SrCa2Au (Pnma) by DFT (r2SCAN) -> work of adhesion on sapphire(0001) (r2SCAN) 1.67 J/m^2
HfTaB2 (Amm2) by DFT (r2SCAN) -> work of adhesion on sapphire(0001) (r2SCAN) 1.33 J/m^2
Zr2MoPd (P4/mmm) by DFT (r2SCAN) -> work of adhesion on sapphire(0001) (r2SCAN) 1.45 J/m^2, wetting ratio on sapphire(0001) (r2SCAN) 0.43
BaMg5Tl2 (Immm), partner: sapphire(0001), face: (0 1 1) by DFT (r2SCAN) -> work of adhesion on sapphire(0001) (r2SCAN) 1.03 J/m^2, wetting ratio on sapphire(0001) (r2SCAN) 0.70
CaPdCu4 (No. 65), partner: sapphire(0001) by DFT (r2SCAN) -> work of adhesion on sapphire(0001) (r2SCAN) 1.57 J/m^2
FeCo2Sn3 (No. 51) by DFT (r2SCAN) -> work of adhesion on sapphire(0001) (r2SCAN) 0.89 J/m^2, wetting ratio on sapphire(0001) (r2SCAN) 0.36
Sc5Ge3 (No. 193) by DFT (r2SCAN) -> work of adhesion on sapphire(0001) (r2SCAN) 2.41 J/m^2
ZrTiC (No. 12) by DFT (r2SCAN) -> work of adhesion on sapphire(0001) (r2SCAN) 1.80 J/m^2, interface energy γ_int on (0001) sapphire from r²SCAN 2.00 J/m^2, wetting ratio on sapphire(0001) (r2SCAN) 0.47
Ni2HfSb (No. 194), partner: sapphire(0001), face: (0 0 1) by DFT (r2SCAN) -> work of adhesion on sapphire(0001) (r2SCAN) 2.32 J/m^2, wetting ratio on sapphire(0001) (r2SCAN) 0.58
Li3Tl (No. 225) by DFT (r2SCAN) -> work of adhesion on sapphire(0001) (r2SCAN) 2.20 J/m^2, wetting ratio on sapphire(0001) (r2SCAN) 1.79
Rh7Ir5 (Cmmm) by DFT (r2SCAN) -> work of adhesion on sapphire(0001) (r2SCAN) 1.41 J/m^2, interface energy γ_int on (0001) sapphire from r²SCAN 2.86 J/m^2, wetting ratio on sapphire(0001) (r2SCAN) 0.30